Computed values

We ran DFT (r2SCAN) on Sn<sub>2</sub>SiGe<sub>5</sub> (Cm) (biaxial ε<sub>∥</sub> = +2%, (001) plane) and found that its lattice parameter a is 14.00 angstrom, its cell length b is 4.228 angstrom, its unit-cell edge length c is 7.129 angstrom, its volumetric mass density is 5.037 g/cc, its avg. NN distance r<sub>NN</sub> is 2.504 angstrom and its min. Sn–1NN distance is 2.635 angstrom. We ran r2SCAN+SOC on TiTaNb6 (Amm2) and found that its average volume per atom is 17.9 Å³/atom. When InGa<sub>3</sub>As<sub>3</sub>N (Pm) (uniaxial [001] strain of +1.2%) is calculated with DFT-PBEsol, the lowest zone-center optical phonon frequency (negative if imaginary) is 50.17 cm^-1. We ran DFT (r2SCAN) on Ba2TiMnSe6 (P-3m1) (+2.25% biaxial strain in the (0001) plane) (remark: not the ground state) and found that its average volume per atom is 27.0 Å³/atom. We ran DFT (r2SCAN) on Sr<sub>2</sub>Fe<sub>2</sub>OS<sub>2</sub>Cl<sub>2</sub> (I4/mmm) and found that its lowest zone-center optical phonon frequency (negative if imaginary) is 60.97 cm^-1. We ran DFT-PBEsol on SrInAgSe3 (Cmcm) and found that its enthalpy of formation is -0.85 eV atom⁻¹. When InGa5Sb6 (R3) (-1% biaxial strain in the (0001) plane) is calculated with evGW@r2SCAN, the computed lowest direct band-gap energy E<sub>dir</sub> is 0.738 eV. When In<sub>4</sub>AlAs<sub>2</sub>P<sub>3</sub> (Imm2) is calculated with SOGGA, the enthalpy of formation is -0.19 eV atom⁻¹. When the tantalum tungsten vanadium carbide Ta<sub>2</sub>WVC<sub>4</sub> (Pmm2) is calculated with DFT (r2SCAN), the average volume per atom is 10.7 Å³/atom. When Mg<sub>3</sub>Cd<sub>3</sub>S<sub>4</sub>Se<sub>2</sub> (P4mm) is calculated with DFT (r2SCAN), the hole effective mass m<sub>h</sub>* harmonically averaged over directions is 0.605 mₑ. When the tin selenide SnSe<sub>2</sub> (I-42d) (uniaxial [110] strain of -1.5%) is calculated with hybrid DFT (HSE06), the average transverse strain is 0.325 %. We ran DFT-PBEsol on LaCo2PbSi (I4mm) and found that its elastic tensor component C<sub>33</sub> is 113.8 GPa, its elastic tensor component C<sub>44</sub> is 70.61 GPa, its Hill-averaged Poisson ratio is 0.284, its aggregate compressional wave velocity V<sub>P</sub> is 4.399 km/s, its aggregate shear-wave velocity V<sub>S</sub> is 2.417 km/s and its Θ<sub>D</sub> (elastic) is 304.2 K.